With DFT-PBEsol, we obtain for Ni replacing Li (NiLi) in LiFeSiO4 in Pc (substituted fraction x = 1/4) a total magnetization of the cell of 21 Bohr magnetons and a largest on-site spin moment of 3.692 Bohr magnetons. Calculations on a neutral As vacancy (VAs) (site 5 of 7) in In3Al4As7 in Cm (42-atom supercell) with DFT-r2SCAN (remark: doubtful: the moment doesn't fit the electron count, so bands are partly filled on this k-mesh) yield a total magnetization of the cell of 0.875 Bohr magnetons and a largest on-site spin moment of 0.097 Bohr magnetons. Calculations on Cd replacing La (CdLa) in rhombohedral lanthanum gallium oxide (substituted fraction x = 1/8) with r2SCAN+rVV10 (remark: doubtful) yield a total magnetization of the cell of 0.923 Bohr magnetons. Calculations on N replacing S (NS) in a sheet of Ga2SeS (substituted fraction x = 1/8) with r2SCAN+D4 yield a total magnetization of the cell of 1 Bohr magnetons and a largest on-site spin moment of 0.434 Bohr magnetons. With DFT-PBEsol, we obtain for Nb replacing Sn (NbSn) in orthorhombic tin(II) sulfide in Pnma (substituted fraction x = 1/16) (remark: doubtful: the moment doesn't fit the electron count, so bands are partly filled on this k-mesh) a total magnetization of the cell of 1.727 Bohr magnetons and a largest on-site spin moment of 0.982 Bohr magnetons. Calculations on a neutral Np vacancy (VNp) in NpSbTe in P4/nmm (24-atom supercell) with DFT-HSE06 (remark: doubtful) yield a total magnetization of the cell of 26.32 Bohr magnetons. With DFT (LDA), we obtain for a neutral Mo vacancy (site 4 of 4) in Mo2S3Te in Pmm2 (24-atom cell) (remark: doubtful: the moment doesn't fit the electron count, so bands are partly filled on this k-mesh) a total magnetization of the cell of 0.980 Bohr magnetons and a largest on-site spin moment of 0.191 Bohr magnetons. With DFT-r2SCAN, we obtain for Pt substituting for Al in MgAl2O4 in Cmcm (1 in 12) a total magnetization of the cell of 1 Bohr magnetons and a largest on-site spin moment of 0.575 Bohr magnetons. With DFT-PBEsol, we obtain for Ag replacing Zn (AgZn) in monoclinic zinc tungsten oxide (substituted fraction x = 1/4) (remark: doubtful: the moment doesn't fit the electron count, so bands are partly filled on this k-mesh) a total magnetization of the cell of 0.718 Bohr magnetons and a largest on-site spin moment of 0.315 Bohr magnetons. With DFT-PBEsol, we obtain for Se replacing Nb (SeNb) in ferroelectric LN (substituted fraction x = 1/8) a total magnetization of the cell of 0.926 Bohr magnetons and a largest on-site spin moment of 0.126 Bohr magnetons. With DFT-PBEsol, we obtain for a neutral Ba vacancy (VBa) in Ba2CdSe2F2 in P-4m2 (28-atom supercell) (remark: doubtful) a total magnetization of the cell of 0.338 Bohr magnetons and a largest on-site spin moment of 0.042 Bohr magnetons. With LDA+U, we obtain for Ce substituting for W in tetragonal WO3 in P4/ncc (25% Ce) (remark: doubtful) a total magnetization of the cell of 0.000 Bohr magnetons. With DFT-PBEsol, we obtain for the neutral H interstitial (H(i)) in diamond (carbon) (54-atom supercell) (remark: doubtful) a total magnetization of the cell of 0.312 Bohr magnetons and a largest on-site spin moment of 0.088 Bohr magnetons. Calculations on a neutral Ta vacancy (VTa) in Ca2LaTaN4 in Pmn21 (32-atom supercell) with DFT-r2SCAN yield a total magnetization of the cell of 5 Bohr magnetons and a largest on-site spin moment of 0.813 Bohr magnetons. With optB88-vdW, we obtain for neutral antisite Sn on the Se sublattice (SnSe) (site 4 of 4) in Pb5Sn2Se7 in Immm (28-atom supercell) (remark: doubtful) a total magnetization of the cell of 0.002 Bohr magnetons and a largest on-site spin moment of 0.000 Bohr magnetons. Calculations on Sc replacing vanadium (Sc(V)) in wakefieldite (yttrium vanadate) (substituted fraction x = 1/6) with BEEF-vdW yield a total magnetization of the cell of 2.001 Bohr magnetons and a largest on-site spin moment of 0.323 Bohr magnetons. Calculations on Nb substituting for Ti (next to 8 Rh and 4 Ti) in Ti3Rh2Au in P4/mmm (1 in 12) with DFT-r2SCAN (remark: doubtful) yield a total magnetization of the cell of 5.457 Bohr magnetons. Calculations on neutral antisite Ni on the Se sublattice (NiSe) in a sheet of Ni5SiSe2 (32-atom supercell) with r2SCAN+rVV10 (remark: doubtful: the moment doesn't fit the electron count, so bands are partly filled on this k-mesh) yield a total magnetization of the cell of 4.73 Bohr magnetons and a largest on-site spin moment of 1.007 Bohr magnetons. Calculations on a neutral Al vacancy (site 3 of 8) in Al8PAs5Sb2 in Cm (32-atom cell) with DFT-r2SCAN (remark: doubtful: the moment doesn't fit the electron count, so bands are partly filled on this k-mesh) yield a total magnetization of the cell of 1.34 Bohr magnetons and a largest on-site spin moment of 0.236 Bohr magnetons. Calculations on a neutral Cl vacancy (VCl) in Y3O4Cl in Cmcm (32-atom supercell) with vdW-DF-C09 (remark: doubtful: the run may have ended in a false, metastable or unconverged electronic or spin state) yield a total magnetization of the cell of 0.000 Bohr magnetons and a largest on-site spin moment of 0.000 Bohr magnetons. With DFT-r2SCAN, we obtain for a neutral O vacancy (VO) (site 2 of 2) in Mg5NiO6 in C2/m (36-atom supercell) a total magnetization of the cell of 6 Bohr magnetons and a largest on-site spin moment of 1.643 Bohr magnetons. With TM, we obtain for Al replacing As (AlAs) in CeNiAs in P-6m2 (substituted fraction x = 1/8) a total magnetization of the cell of 5.015 Bohr magnetons and a largest on-site spin moment of 0.594 Bohr magnetons. Calculations on Mg replacing Na (MgNa) (site 1 of 3) in Na2ZrSe3 in C2/m (substituted fraction x = 1/12) with DFT-r2SCAN (remark: doubtful) yield a total magnetization of the cell of 0.248 Bohr magnetons and a largest on-site spin moment of 0.036 Bohr magnetons. Calculations on Cr replacing Hf (CrHf) in hafnium triselenide (HfSe3) in P21/m (substituted fraction x = 1/8) with DD-RSH-CAM yield a total magnetization of the cell of 2 Bohr magnetons and a largest on-site spin moment of 3.355 Bohr magnetons. With HSEsol, we obtain for neutral antisite Sr on the Sn sublattice (SrSn) in Sr6Sn2O in P21/c (36-atom supercell) (remark: doubtful: a hybrid seldom loses a moment, so this one has probably kept a false state from its start) a total magnetization of the cell of 0.000 Bohr magnetons and a largest on-site spin moment of 0.047 Bohr magnetons. Calculations on Au replacing Ni (AuNi) in Mg2NiO4 in Imma (substituted fraction x = 1/8) with DFT-r2SCAN yield a total magnetization of the cell of 1 Bohr magnetons and a largest on-site spin moment of 0.520 Bohr magnetons. With DFT-r2SCAN, we obtain for I substituting for Se in a sheet of VSe2 (4.17% I) a total magnetization of the cell of 13 Bohr magnetons and a largest on-site spin moment of 1.359 Bohr magnetons. Calculations on Sn replacing Sc (SnSc) in thortveitite-type scandium digermanate (substituted fraction x = 1/6) with SOGGA11 yield a total magnetization of the cell of 0.990 Bohr magnetons and a largest on-site spin moment of 0.364 Bohr magnetons. Calculations on P replacing O (PO) (site 2 of 3) in CsLi2H3O3 in P21/m (4.17% P-doped) with r2SCAN+D3(BJ) (remark: doubtful: it relaxed to a cell whose proportions differ from the given one's by over 8%) yield a total magnetization of the cell of 1 Bohr magnetons and a largest on-site spin moment of 0.113 Bohr magnetons. With DFT-PBEsol, we obtain for As replacing Sb (AsSb) in U3Pd3Sb4 in I-43d (substituted fraction x = 1/16) a total magnetization of the cell of 24 Bohr magnetons and a largest on-site spin moment of 1.924 Bohr magnetons. With HLE17, we obtain for a neutral O interstitial in V2OF4 in P-1 (28-atom cell) a total magnetization of the cell of 14 Bohr magnetons and a largest on-site spin moment of 2.173 Bohr magnetons. With DFT-r2SCAN, we obtain for S replacing F (SF) (6-fold site) in Cs2RbTiF6 in I4/m (substituted fraction x = 1/18) a total magnetization of the cell of 2 Bohr magnetons and a largest on-site spin moment of 0.748 Bohr magnetons.